{"formula": "individual Cu atom on the (100) surface of Mo", "xc": "transition-state theory on PBEsol", "remark": "the same calculation in r2SCAN+rVV10 missed its lab check on barriers", "k_hop,2 per path, second-easiest direction (T = 25 °C) [s⁻¹]": 0.0061, "k_hop,2 per path, second-easiest direction (T = 100 °C) [s⁻¹]": 6.0, "k_hop,2 per path, second-easiest direction (T = 250 °C) [s⁻¹]": 15000, "k_hop,2 per path, second-easiest direction (T = 400 °C) [s⁻¹]": 1.2e+06}
{"formula": "F_i defect in amorphous In-Ga-Zn oxide, cation ratio In:Ga:Zn = 2:1:3", "case": "averaged across sites, EF at the CBM, relative to half the F2 energy", "xc": "HISS", "remark": "a learned potential made the glass; not checked against measurements", "defect formation energy, q = -1 [eV]": -3.59}
{"formula": "the gas-phase reaction LaCp2I → LaCp2 + I", "xc": "PBE0-D3(BJ)", "remark": "not checked against measurements", "bond dissociation enthalpy at 298 K [kJ mol⁻¹]": 387.1, "entropy change of the reaction at 298 K and 1 bar [J/(mol K)]": 106}
{"formula": "an isolated pair of neutral As and Ba atoms", "case": "lowest electronic state found, head-on collision, by centre-of-mass energy", "xc": "scalar-relativistic Hartree-Fock", "remark": "not checked against measurements", "minimum internuclear distance at a collision energy of 1000 eV [Å]": 0.678, "minimum internuclear distance at a collision energy of 3000 eV [Å]": 0.4767}
{"formula": "polar orthorhombic (Pca21) HfO2 with Mg on 3.12% of the cation sites and compensating vacancies on 1.56% of the O sites", "case": "(001) film at -3% biaxial strain, one quasi-random Hf31MgO63 cell", "xc": "DFT-PBEsol", "remark": "not checked against measurements", "mean static relative permittivity at constant strain": 20.3, "static dielectric constant perpendicular to the film plane at constant strain": 22.0, "mean electronic dielectric constant": 5.09, "static dielectric tensor component ε11 at fixed strain, with 1 along the long axis a": 17.8, "κ along b (static, fixed strain)": 21.0, "polar-axis (c) static dielectric constant, strain-clamped": 22.0}
{"formula": "monoclinic InGaZnO4", "sg": "P2/m", "case": "O_i, Ga and Zn ordered in rows, charge +1, C1 but nearly Cs symmetry, local vibrational mode: the only one, mainly a stretch of O-O", "xc": "RPBE at r2SCAN's lattice", "remark": "its lab check passed, but had no case like this", "harmonic vibrational frequency [cm-1]": 935}
{"formula": "pristine iridium (111) substrate", "case": "B atom (bonded to 3 H, and to 3 Ir of the surface) of intact adsorbed BH3, θ = 0.98 nm⁻²", "xc": "RPBE ΔSCF on r2SCAN+rVV10 geometries", "remark": "its lab check passed, but had no case like this; at best metastable, as a reacted form is lower", "B 1s binding energy (referenced to the Fermi level, calibrated to one measured line) [eV]": 189.44}
{"formula": "gas-phase ligand exchange Ni(CH2CHCH2)Cp + Al(CH3)3 → Ni(CH2CHCH2)(CH3) + Al(CH3)2Cp", "xc": "transition-state theory with Eckart tunneling on ωB97M-V//ωB97X-D3(BJ)", "remark": "not checked against measurements; in ωB97M-V at 300 °C it's limited by the products' separation, so only an upper bound", "log10 of the reaction efficiency k/k_coll at 100 °C in the high-pressure limit": -17.5, "log10 of the reaction efficiency k/k_coll at 200 °C in the high-pressure limit": -13.5, "log10 of the reaction efficiency k/k_coll at 300 °C in the high-pressure limit": -11.0, "log10 of the reaction efficiency k/k_coll at 400 °C in the high-pressure limit": -9.7}
{"formula": "gas-phase dissociative electron attachment e⁻ + In(CH2tBu)Cl2 → InCl2 + CH2tBu⁻", "xc": "B2GP-PLYP-D3(BJ)//ωB97X-D3(BJ)", "remark": "not checked against measurements", "thermochemical threshold at 0 K [eV]": 2.63}
{"formula": "a-In–Ga–Zn–O with cation ratio In:Ga:Zn = 1:1:4", "case": "O atom (bonded to 3 Ga; 2.83 Å from the defect) at an O vacancy (charge +2; the missing O was bonded to 1 In, 1 Ga and 2 Zn; nearest metals Zn at 1.7 Å, Zn at 2.1 Å, Ga at 2.3 Å, In at 2.7 Å and Zn at 3.1 Å)", "xc": "DFT (r2SCAN)", "remark": "not checked against measurements; a learned potential made the glass; without the cell's charged background, about 0.2 eV higher per unit of positive charge; with the core hole its sign may differ", "ΔEB(O 1s, initial state) with respect to the pristine-film O average [eV]": 0.60, "initial-state contribution to the O 1s binding energy shift, referenced to the same atom with no defect present [eV]": 0.51}
{"formula": "gas-phase reaction [GaCl2(OMe)]2 → 2 GaCl2(OMe)", "xc": "a collision-limit estimate on CCSD(T)//PBE0-D3(BJ)", "remark": "not checked against measurements", "upper limit of log10 k∞ (k∞ in s⁻¹) at 200 °C": -5.0, "upper limit of log10 k∞ (k∞ in s⁻¹) at 300 °C": -0.6, "upper limit of log10 k∞ (k∞ in s⁻¹) at 400 °C": 2.5}
{"formula": "H⁺ fragment ion production via e⁻ + GaH(OH2) → Ga(OH2) + H⁺ + 2e⁻ in the gas phase", "xc": "CCSD(T)//ωB97X-D3(BJ)", "remark": "not checked against measurements", "thermochemical threshold at 0 K [eV]": 16.47}
{"formula": "aqueous cleavage of the Si-Si bond of Si(AsH2)(SiH3)(OH)-SiH3 (a cluster model of silicon with arsenic) by water", "case": "3 additional explicit water molecules, pure water, direct pathway without an adduct", "xc": "ωB97M-V/C-PCM//B3LYP-D4", "remark": "this method missed its lab check; the change with temperature is unreliable", "log10 of the Eyring rate constant per bond (s⁻¹) in pure water at 80 °C": -6.3, "log10 of the Eyring rate constant per bond (s⁻¹) in pure water at 160 °C": -4.3}
{"formula": "CCCHCO/Ru(10-11) adsorption system", "xc": "r2SCAN+rVV10//rev-vdW-DF2", "remark": "the same calculation in rev-vdW-DF2 missed its lab check", "ΔEf (vs. CH4(g), H2O(g), H2(g)) [eV]": 4.64}
{"formula": "Rh(CH2CHCCH2)* → Rh* + CH2CHCCH2* on the Rh(111) surface", "xc": "harmonic transition-state theory on optB88-vdW//rev-vdW-DF2", "remark": "the same calculation in rev-vdW-DF2 missed its lab check on barriers; the saddle has no imaginary mode on a rigid slab", "log10 of the rate constant of the forward reaction in s⁻¹ at 200 °C": 9.2, "log10 of the rate constant of the forward reaction in s⁻¹ at 300 °C": 9.8, "log10 of the rate constant of the forward reaction in s⁻¹ at 400 °C": 10.2, "log10(k_rev/s⁻¹) at 300 °C, per site at unit coverages": 11.7}
{"formula": "monoclinic (P21/c) Hf0.5Zr0.5O2 with S on 3.12% of the anion sites", "case": "stress-free, Hf16Zr16O62S2 SQS supercell, one configuration", "xc": "HSE06 on r2SCAN+rVV10 geometries", "remark": "not checked against measurements", "ΔE_HOMO relative to the polar Pca2_1 phase, aligned at the anions [eV]": -0.03, "conduction band edge relative to that of the polar Pca21 phase, with levels aligned at the anions [eV]": -0.12}
{"formula": "B_ad on Al3Ta(110) (Al termination)", "case": "B coverage 1.4 atoms/nm², lowest-energy site", "xc": "RPBE on rescaled rev-vdW-DF2 geometries", "remark": "the same calculation in rev-vdW-DF2 missed its lab check on pure metals", "reaction energy ΔE of BH3(g) → B(ads) + 3/2 H2(g) (ΔE < 0 exothermic) [eV]": 0.80}
{"formula": "the gas-phase reaction Cu(nacnac)(PEt3) → Cu(nacnac) + PEt3", "case": "nacnac: N,N'-dimethyl-2,4-pentanediiminato", "xc": "a collision-limit estimate on ωB97M(2)//PBE0-D3(BJ)", "remark": "not checked against measurements", "upper limit of log10 k∞ (k∞ in s⁻¹) at 200 °C": 1.2, "upper limit of log10 k∞ (k∞ in s⁻¹) at 300 °C": 4.3, "upper limit of log10 k∞ (k∞ in s⁻¹) at 400 °C": 6.5}
{"formula": "SiHF surface species on a TaSi2(10-12) slab with silicon termination", "xc": "rev-vdW-DF2", "remark": "the surface itself rearranges", "Bader charge on the adsorbate (net) [e]": -0.38, "work function shift on adsorption at 1 adsorbate per 1.53 nm² [eV]": 0.08, "upper end of the adsorbate's harmonic vibrational spectrum [cm-1]": 1463}
{"formula": "polar-oriented GaN with Si3N4 overlayers", "case": "Si atom (bonded to 2 N at 1.75 to 1.82 Å and 2 Si at 2.30 to 2.47 Å; 0.8 Å from the defect's centre; 3.9 Å into the amorphous Si3N4 from the interface at the Ga face (0001) of GaN) at an N vacancy (charge -1; 3.7 Å into the amorphous Si3N4 from the interface at the Ga face (0001) of GaN) in a stack", "xc": "r2SCAN ΔSCF on HSE06 geometries", "remark": "atoms' shifts narrowly missed their lab check; one small model of the interface; includes a wider rearrangement of the stack; atoms move off their sites; the frozen core made Si's shifts 12% too large in test molecules", "Si 2p core-level shift relative to the same atom in the defect-free structure [eV]": -2.02}
{"formula": "the reaction CH3CH(C)NCHCNC(CH2)CH2* + O* → CH3CH(C)NCHCNC(CH)CH2* + OH* on Ni(111)", "xc": "optB88-vdW//rev-vdW-DF2", "remark": "not checked against measurements", "reaction energy at infinite separation of the adsorbed species [eV]": 0.80}
{"formula": "amorphous SiO2 film with TiN(001) top and bottom electrodes and 1.7 × 10¹⁴ cm⁻² of extra oxygen", "case": "N atom (bonded to 6 Ti at 2.01 to 2.13 Å; 3.0 Å from the defect's centre; 4.2 Å into the electrode from the electrode's outer plane) at an N vacancy (4.2 Å into the electrode from the electrode's outer plane) in a stack", "xc": "r2SCAN ΔSCF", "remark": "atoms' shifts narrowly missed their lab check; one small model of the interface", "N 1s core-level shift relative to the same atom in the defect-free structure [eV]": 0.11}
{"formula": "tetragonal YAu2", "sg": "I4/mmm", "case": "r2SCAN-relaxed structure", "xc": "r2SCAN + SOC + Boltzmann transport with a constant mean free path", "remark": "not checked against measurements", "Δρ⊥/ρ0 (orbital, averaged over three axes, Bλ = 100 T·nm) [%]": 0.43, "Δρ⊥/ρ0 (orbital, averaged over three axes, Bλ = 1000 T·nm) [%]": 20, "longitudinal orbital magnetoresistance Δρ/ρ at Bℓ = 100 T nm, averaged over three axes [%]": 0.25, "longitudinal orbital magnetoresistance Δρ/ρ at Bℓ = 1000 T nm, averaged over three axes [%]": 12}
{"formula": "the reaction CH3CHCH* → CH2CHCH* + H* on Cu(111)", "xc": "harmonic transition-state theory on optB88-vdW//rev-vdW-DF2", "remark": "the same calculation in rev-vdW-DF2 missed its lab check on barriers", "log10 of the rate constant of the forward reaction in s⁻¹ at 200 °C": 0.8, "log10 of the rate constant of the forward reaction in s⁻¹ at 300 °C": 2.8, "log10 of the rate constant of the forward reaction in s⁻¹ at 400 °C": 4.2, "log10(k_rev/s⁻¹) at 300 °C, per site at unit coverages": 7.6}
{"formula": "one Mo atom on free-standing monolayer 1H-MoS2 with Re in place of one Mo", "xc": "HSE06+rVV10 on r2SCAN+rVV10 geometries", "remark": "the same calculation in r2SCAN+rVV10 missed its lab check; a lower state that displaces an atom of the sheet isn't counted", "Eb at the lowest-energy site, relative to the free atom (positive = bound) [eV]": 2.70, "energy change from an adatom on the pristine sheet to the most stable site [eV]": -1.49}
{"formula": "amorphous In-Ga-Zn oxide (In:Ga:Zn = 3:1:2)", "case": "O atom (bonded to 1 In and 2 Ga; 2.74 Å from the defect) at an O vacancy (charge 0; the missing O was bonded to 2 In, 1 Ga and 1 Zn; nearest metals In at 1.5 Å, In at 1.7 Å, Ga at 2.3 Å, Zn at 2.9 Å and Ga at 3.4 Å)", "xc": "LAK on r2SCAN geometries", "remark": "such values missed their lab check; a learned potential made the glass; includes a lasting rearrangement of the glass", "C_Q(¹⁷O) [MHz]": 5.24}
{"formula": "near-interfacial V_O defect containing 2 added F atoms, a-Al2O3 on a-InGaZnO4", "case": "at a depth of 1.2 Å in amorphous Al2O3 from interface 1", "xc": "DFT (r2SCAN)", "remark": "one site in one model; shallow levels aren't counted", "stable charge q between the valence and conduction band edges of a-InGaZnO4 [e]": 0.00}
{"formula": "surface step N2H4* + F* → NH2NH* + HF* on the N/Ti-terminated (100) face of TiN", "xc": "harmonic transition-state theory on optB88-vdW//rev-vdW-DF2", "remark": "the same calculation in rev-vdW-DF2 missed its lab check on barriers; freeing the products takes more than this barrier; only an estimate, as no saddle converged; a reactant or product has no intact minimum", "log10 of the site-normalized forward rate constant in s⁻¹ at unit coverages, 200 °C": 0.9, "log10 of the site-normalized forward rate constant in s⁻¹ at unit coverages, 300 °C": 3.1, "log10 of the site-normalized forward rate constant in s⁻¹ at unit coverages, 400 °C": 4.6}
{"formula": "am-Al2O3 with 7.2 F per nm² of surface", "case": "reaction Al* + F* + CH3OH(g) → Al(OCH3)* + HF(g) at a top Al atom (originally bonded to 2 O and 2 F), periodic surface cell, 1.11 nm² in area", "xc": "r2SCAN+rVV10", "remark": "not checked against measurements; one patch of a glass that a learned potential made; the surface is metastable, as it has a lower form", "reaction energy of the ligand uptake step [eV]": 0.09}
{"formula": "OH-terminated m-ZrO2(-111) (4.5 bridging OH nm⁻²)", "case": "O atom (bonded to C, and to Zr of the surface; accepting an H bond from O) of intact adsorbed hexafluoroacetylacetone (enol), θ = 0.75 nm⁻²", "xc": "HSE06 ΔSCF on r2SCAN+rVV10 geometries", "remark": "its lab check passed, but had no case like this; at best metastable, as a reacted form is lower; a bond of the surface opens", "O 1s BE (vs. E_vac of the adsorbate-free surface, one-point calibration to experiment) [eV]": 536.26, "ΔBE(O 1s) vs. the substrate peak [eV]": 1.63}
{"formula": "Br2 on unpassivated RuAl(110)", "case": "coverage 1.00 per nm², reacted: split into 2 × Br (on Ru), 1 Br-Br bond opened", "xc": "vdW-DF2", "remark": "the same calculation in r2SCAN+rVV10 missed its lab check", "adsorption energy with surface reaction, referenced to the gas-phase molecule (exothermic negative) [eV]": -3.64}
{"formula": "splitting of a free ReF4 molecule into neutral ReF3 and F fragments", "xc": "r2SCAN-D4//ωB97X-D3(BJ)", "remark": "not checked against measurements", "bond cleavage energy at 0 K [eV]": 4.88}